Computed values

When C1 Mo4 N5 Nb1 W1 (Pm, no. 6) is calculated with PBEsol, the E_form is -0.60 eV/atom.
We ran TM on a (100)-oriented surface of Al3 Ce1 Pd1 (I4mm, no. 107) (4.3 Å thick) and found that its D(E) averaged from about 0.2 eV below to about 0.2 eV above EF is 1.864 states/eV per atom.
When Mn4 Ni5 Pd1 (Pmmm, no. 47) is calculated with SevenNet-l3i5 (machine-learned potential) (remark: doubtful: it relaxed to a cell whose proportions differ from the given one's by over 8%), the Hill shear modulus is 53.73 GPa, the Hill-averaged Young's modulus is 144.9 GPa, the maximum zone-centre phonon frequency ω_max of the modelled cell is 235.6 cm-1 and the Poisson's ratio from the Hill-averaged bulk and shear moduli is 0.349.
We ran PBEsol on Ag_Cd in As3 Cd2 Cs1 Mg2 (Pmmm, no. 47) (1 of 8 replaced) and found that its ΔE_sub is 0.73 eV.
When Cd substituting for Zr in Zr3Zn3N (Fd-3m) (1 in 12) is calculated with HSE06, the D(E) averaged from about 0.4 eV below to about 0.4 eV above EF is 0.460 states/eV per atom.
We ran HSE06 on Mn substituting for Si in HfPtSi (Pnma) (1 in 8) (remark: doubtful: it includes the strain energy of another functional's geometry) and found that its ΔE_sub is 2.54 eV.
We ran optPBE-vdW on the (11-20) surface of YNi4GaAl2 (R-3m) (8.0 Å film) and found that its calculated bandgap energy is 0.00 eV.
We ran r2SCAN on a (11-20)-oriented surface of Bi1 P1 Sc2 (R-3m, no. 166) (7.6 Å thick) and found that its D(E) averaged from about 0.2 eV below to about 0.2 eV above EF is 0.247 states/eV per atom.